At the r²SCAN+rVV10 level, Sr2MnO2Cl2 (space group I4/mmm) (-0.8% uniaxial strain along [001]) shows a net magnetic moment of 0.71 μB/atom.
At the optB86b-vdW level, WAgPtNi (space group I-4m2) (on the lattice of WRhPtNi) shows a net magnetic moment of 0.00 μB/atom.
At the PBEsol+SOC level, DyCoSi3 (space group I4mm) (on the lattice of DyIrSi3) shows a net magnetic moment of 0.91 μB/atom.
At the LDA level, ZrVBr6 (space group P-31m) (at 4.5 GPa) shows a net magnetic moment of 0.00 μB/atom.
At the SCAN+rVV10 level, ZrV2S4Se2 (space group P-3m1) (-0.75% biaxial strain in the (0001) plane) shows a net magnetic moment of 0.23 μB/atom.
According to r²SCAN, Ca2VO3 (space group Immm) (-1.6% uniaxial strain along [010]) has a net magnetic moment of 0.00 μB/atom.
At the AM05 level, AuNiO2 (space group R-3m) shows a net magnetic moment of 0.17 μB/atom.
At the PBEsol level, AlNiF6 (space group R-3) (on the lattice of CrNiF6) (remark: doubtful: two programs disagree under PBEsol) shows a net magnetic moment of 0.38 μB/atom.
At the PBEsol+SOC level, ZrCo3B (space group Pm-3m) (on the lattice of ZrRh3B) shows a net magnetic moment of 0.00 μB/atom.
According to HSE06, antiperovskite tetramanganese nitride (space group Pm-3m) (+1% uniaxial strain along [001]) has a net magnetic moment of 3.09 μB/atom. When unstrained Mn4N (Pm-3m) is measured, the saturation moment per atom is 0.194 μB.
At the PBEsol level, B2 iron monoaluminide shows a net magnetic moment of 0.36 μB/atom.
At the r²SCAN+D3(BJ) level, CsMnAs (space group P4/nmm) (remark: not the ground state; doubtful: it relaxed to a cell whose proportions differ from the given one's by over 8%) shows a net magnetic moment of 1.58 μB/atom.
According to PBEsol, EuAg2Zn2 (space group I4/mmm) has a net magnetic moment of 1.42 μB/atom.
According to r²SCAN, MgNi5 (space group Cmmm) has a net magnetic moment of 0.45 μB/atom.
According to r²SCAN, chromium sesquioxide (space group R-3c) (remark: not the ground state) has a net magnetic moment of 1.20 μB/atom.
At the r²SCAN level, Ti3FeRh2 (space group P4/mmm) (on the lattice of Zr3FeRh2) (remark: doubtful) shows a net magnetic moment of 0.19 μB/atom.